* Ti5Ge3 in No. 162, Ga substituting for Ge (Ga_Ge), 1-in-18 replacement: HISS density of electronic states g(E) within roughly 0.4 eV on either side of the Fermi level 0.390 states/eV per atom
* Ta2Sr3O7 in No. 139, neutral vacant O site (Va_O) (site 3 of 3), 24-atom host supercell: HSE06 density of electronic states g(E) within roughly 0.4 eV on either side of the Fermi level 0.234 states/eV per atom
* Zn4Ti7HfN4 in No. 164, middle dopant pair: HSE06 density of electronic states g(E) within roughly 0.4 eV on either side of the Fermi level 0.341 states/eV per atom
* GaIn3La3 in No. 2: HSE06 density of electronic states g(E) within roughly 0.4 eV on either side of the Fermi level 0.649 states/eV per atom
* Zr3PdNi3P4 in Pm: HSE06 density of electronic states g(E) within roughly 0.4 eV on either side of the Fermi level 0.180 states/eV per atom
* Pd3Ba4 in No. 220, neutral interstitial Ba (Ba_i), 28-atom host supercell: HSE06 density of electronic states g(E) within roughly 0.4 eV on either side of the Fermi level 0.511 states/eV per atom
* Np2Se5 in No. 137, neutral vacant Se site (Va_Se) (4-fold site), 28-atom host supercell: TM density of electronic states g(E) within roughly 0.4 eV on either side of the Fermi level 0.903 states/eV per atom, spin polarisation of the electronic states near the Fermi level 84.32 %, largest atomic spin magnetic moment 3.645 Bohr magnetons
* Y6CoSn2 in P31m: HSE06 density of electronic states g(E) within roughly 0.4 eV on either side of the Fermi level 0.912 states/eV per atom
* SnGe3Si10 in No. 160: BEEF-vdW density of electronic states g(E) within roughly 0.4 eV on either side of the Fermi level 0.086 states/eV per atom
* CoRh in No. 156, Ni substituting for Co (Ni_Co) (site 6 of 7), 4.76% Ni doping: r2SCAN density of electronic states g(E) within roughly 0.4 eV on either side of the Fermi level 1.032 states/eV per atom, spin polarisation of the electronic states near the Fermi level -25.85 %, net spin magnetic moment per cell 47.87 Bohr magnetons, largest atomic spin magnetic moment 2.163 Bohr magnetons
* Ba2Au5Ag5 in Pmmm, Cs substituting for Ba (next to 12 Ag and 6 Au), 25% Cs: r2SCAN density of electronic states g(E) within roughly 0.4 eV on either side of the Fermi level 0.347 states/eV per atom
* In5Hf2 in No. 127: optB86b-vdW density of electronic states g(E) within roughly 0.4 eV on either side of the Fermi level 0.532 states/eV per atom